Calculations on gaseous SeO2(OH)2 (name: dihydroxodioxoselenium) with G0W0@ωB97X-D3(BJ)//ωB97X-D3(BJ) (remark: not checked against measurements) yield a BE of occupied level 11 (levels counted from the highest, degeneracies grouped) of 22.7 eV, a BE of occupied level 12 (levels counted from the highest, degeneracies grouped) of 30.9 eV, a BE of occupied level 13 (levels counted from the highest, degeneracies grouped) of 31.9 eV, a BE of occupied level 14 (levels counted from the highest, degeneracies grouped) of 33.3 eV and a BE of occupied level 15 (levels counted from the highest, degeneracies grouped) of 35.3 eV.
With HISS, we obtain for F on O's site in amorphous In-Ga-Zn oxide (In:Ga:Zn = 5:1:3) (at an O site originally bonded to Zn at 1.99 Å, In at 2.08 Å, Zn at 2.12 Å, In at 2.19 Å, Fermi level at the conduction band minimum, against ½F2 and ½O2) (remark: a learned potential made the glass; not checked against measurements; one site in one model; may include the glass's own relaxation) a formation energy in charge state +1 of -0.86 eV.
Calculations on the (Al_Zr + Ta_Zr) complex in monoclinic zirconium dioxide (No. 14) (charge +1, spin 1/2, about C1 symmetry, nucleus: O with 1 Al at 1.85 Å and 2 Zr at 2.05 to 2.17 Å, 2.67 Å from the atom with the most spin) with HSE06 (remark: a lower, rearranged state exists) yield a spin-up minus spin-down p occupation in the atom's PAW sphere of 0.031 electrons.
With transition-state theory on r²SCAN+rVV10, we obtain for the reaction La-O + NH3 → La-NH2 + H-O of one molecule with one La-O bond in vitreous La2O3 (for a single typical 2.34 Å bond, target La 7-fold coordinated by O, leaving O 4-fold by La at 96°, 102° and 102° to the bond) (remark: not checked against measurements; a learned potential made the glass; other bonds change too; may be several orders of magnitude too high; the search is unsure in glasses with a metal; includes the molecule's move from another atom, where it may react more easily; the attacked bond doesn't fully break; a higher saddle may lie on the way; no tunnelling or back reaction) a base-10 logarithm of the unimolecular rate constant in s⁻¹ for reaction of the pre-reactive complex at 25 °C of -9.8.
With r²SCAN+rVV10, we obtain for wurtzite AlN with Mg on 16.7% of the cation sites and Si on 16.7% of the cation sites ((0001) film at +3% biaxial strain, one quasi-random Al32Mg8Si8N48 cell, uniform polarization reversal through the layered hexagonal structure) (remark: this method missed its lab check; real films switch at far lower fields) an Ec,int from the path's maximum slope, forward direction of 26.1 MV/cm and an Ec,int from the path's maximum slope, backward direction of 26.1 MV/cm.
With HSE06-D3(BJ)//r²SCAN+rVV10 with a CCSD(T) cluster correction, we obtain for the etch step (*Si)2(*SiCl)SiCl + Cl(g) → (*Si)2SiCl2 + *SiCl• (Cl• breaking the Si-Si dimer bond; biaxially strained by -2%) on (2×1) Si(100) with Cl on every dimer atom, one each (1.14 nm² supercell) (remark: this method missed its lab check on barriers; a barrierless path may exist; semilocal DFT tends to lower or remove radicals' barriers; the saddle may be that of another motion) a backward reaction barrier of 1.20 eV.
With HSE06, we obtain for Tc_Mg in rock-salt magnesia (charge +3, spin 1, about D4h symmetry, nucleus: Tc with 6 O at 1.93 to 2.01 Å, part of the defect and with the most spin) (remark: transition-metal guests' couplings missed their lab check; the orbital term is left out, and may be large) a ⁹⁹Tc principal hyperfine coupling constant of smallest magnitude of -199 MHz, a ⁹⁹Tc HFC tensor principal component (intermediate in magnitude) of -404 MHz, a largest-magnitude principal component of the technetium-99 hyperfine interaction of -404 MHz and a core-polarisation contribution to the ⁹⁹Tc Fermi contact term of -81.0 MHz.
Calculations on the (C_i + V_Cu) complex in AlCu3 (No. 59) (Cu(4e) vacancy, axes chosen with b > a) with r²SCAN + defect scattering theory (remark: not checked against measurements) yield a direction-averaged residual resistivity per atomic percent in the dilute limit of 12.9 μΩ cm per at.%, a specific residual resistivity along the a axis (dilute limit) of 10.4 μΩ cm per at.%, a dρ_0,b/dc (c → 0) of 14.8 μΩ cm per at.% and a specific residual resistivity along the c axis (dilute limit) of 13.5 μΩ cm per at.%.